{"formula": "Pt₄Pd₃", "sg": "Immm", "case": "neutral palladium vacancy (V_Pd) (next to 2 Pd and 10 Pt), 35-atom cell, Pd-rich", "xc": "r2SCAN+SOC", "remark": "doubtful: it includes the strain energy of another functional's geometry", "formation energy E_f [eV]": 1.1}
{"formula": "Ruddlesden-Popper Ba₂ZrO₄", "sg": "I4/mmm", "case": "(100) facet, 4.2 Å film", "xc": "HSE06", "theoretical direct band gap [eV]": 3.863}
{"formula": "Ba₈ZnGa₂", "sg": "C2/m", "case": "(010) facet, 8.6 Å film", "xc": "PET-OMat-S (machine-learned potential)", "E_surf [J/m²]": 0.2}
{"formula": "CrBO₄", "sg": "I4̄", "xc": "WC", "total magnetic moment per atom [μ_B/atom]": 0.2}
{"formula": "BaSr4Ca", "sg": "P4/mmm", "case": "(110) surface, 6.7 Å film", "xc": "HSE06", "remark": "doubtful: it includes the strain energy of another functional's geometry", "E_surf [J/m²]": 0.3}
{"formula": "Sr4MnSnO8", "sg": "P4/mmm", "case": "P substituting for O (next to 1 Sn), 1 in 16", "xc": "HSE06", "remark": "not the ground state; doubtful: the run may have ended in a false, metastable or unconverged electronic or spin state", "net spin magnetic moment per cell [μ_B]": 5.889, "largest local spin magnetic moment μ_spin [μ_B]": 2.859}
{"formula": "MgZnSe₂", "sg": "Pmn2₁", "case": "(100) facet, 8.2 Å film", "xc": "r²SCAN", "theoretical direct band gap [eV]": 2.932}
{"formula": "MgGaNO", "sg": "Pca21", "case": "(100) surface, 8.4 Å film", "xc": "r²SCAN", "E_surf [J/m²]": 1.7}
{"formula": "Zr₂ZnAl", "sg": "I4/mmm", "case": "(100) facet, 6.4 Å film", "xc": "HISS", "work function [eV]": 3.7}
{"formula": "Zr4TiIn3", "sg": "I4/mmm", "case": "(100) surface, 6.5 Å film", "xc": "r²SCAN", "mean nearest-neighbour distance [angstrom]": 3.014, "geometric slab thickness excluding atomic radii [angstrom]": 4.568, "closest atom–atom distance [angstrom]": 2.931}
{"formula": "LaScP", "sg": "I4/mmm", "xc": "HSE06", "N(E) within ~0.2 eV of EF [states/eV per atom]": 0.867}
{"formula": "TaB₂", "sg": "P3̄m1", "case": "substitutional lutetium on the tantalum site (Lu_Ta), 1 in 18", "xc": "PET-MAD-S 1.6 (machine-learned potential)", "substitution energy E_sub [eV]": -1.0}
{"formula": "tetragonal AgGaS₂", "case": "substitutional platinum on the gallium site (Pt_Ga), 1 in 8", "xc": "PBEsol", "remark": "doubtful: the moment doesn't fit the electron count, so bands are partly filled on this k-mesh", "net spin magnetic moment per cell [μ_B]": 1.214, "largest local spin magnetic moment μ_spin [μ_B]": 0.401}
{"formula": "SrAu₁₀Zn₂", "sg": "P1̄", "case": "neutral interstitial gold (Auᵢ), 26-atom cell", "xc": "HSE06", "N(E) within ~0.4 eV of EF [states/eV per atom]": 0.238}
{"formula": "Ba2Pd6AlSb", "sg": "R-3m", "case": "(11-20) surface, 10.3 Å film", "xc": "PBEsol", "theoretical bandgap [eV]": 0.0}
{"formula": "K₂PbSSe", "sg": "P2₁/m", "case": "(010) facet, 4.3 Å film", "xc": "optB88-vdW", "remark": "doubtful: it includes the strain energy of another functional's geometry", "E_surf [J/m²]": 0.3}